When triclinic C18H10Cl2O2Se2 (P-1) is calculated with r2SCAN+D3(BJ) (remark: doubtful), the hole mass (harmonic mean over directions) is 5.750 m_e.
When hexagonal Mg2AgAl (P6_3/mmc) is calculated with WC, the calculated band gap is 0.0 eV.
When trigonal Cu5Pt7 (P3m1) is calculated with EAM (force field) (remark: without LO-TO splitting), the top optical phonon is 268 cm-1.
When triclinic HfTi3CN2 (P1) is calculated with vdW-DF, the density of states within about 0.4 eV of the Fermi level is 0.370 states/eV per atom.
We ran HSE06 hybrid DFT on monoclinic Y4Ag4Se3STe4 (Pm) (+1.8% shear strain between [001] and [010]) and found that its mean distance to the nearest neighbour is 2.809 Å, its shortest distance from Se to its first shell of neighbours is 2.762 Å and its longest distance from Se to its first shell of neighbours is 3.406 Å.
When rhombohedral Pb5SnZnSe7 (R3m) is calculated with MACE-MPA-0 (machine-learned potential), the volume is 28 Å³/atom.
When triclinic AgSb2Br12 (P-1) is calculated with vdW-DF2, the energy of formation is -0.6 eV/atom.
We ran HSE06 hybrid DFT on Ge2SiN4 (I-42d) (+2% uniaxial strain along [001]) and found that its calculated band gap is 4.3 eV.
We ran HSE06 hybrid DFT on trigonal Cd6S2SeTe3 (P3m1) (+2% uniaxial strain along [0001]) and found that its mean transverse strain is -0.582 %.
When La5P4Sb (C2/m) (-0.5% biaxial strain in the (001) plane) is calculated with r2SCAN meta-GGA, the density of states within about 0.2 eV of the Fermi level is 0.102 states/eV per atom.
We ran r2SCAN meta-GGA on Mg4ZnHgAs4 (P3m1) and found that its onset of strong absorption (10 per μm) is 1.732 eV, its reflectance at 589 nm is 41.59 %, its refractive index at 589 nm is 4.294, its extinction coefficient at 589 nm is 1.174, its refractive index at 193 nm is 1.131 and its extinction coefficient at 193 nm is 2.549.
When tetragonal Au2In4Sn (I4mm) is calculated with r2SCAN meta-GGA, the energy of formation is 0.0 eV/atom.